Calculated properties

We ran HSE06 on K$_{6}$Os$_{3}$Nb$_{3}$O$_{12}$(BO$_{3}$)$_{4}$ (space group C2/m, No. 12) and found that its computed least direct gap is 1.90 eV.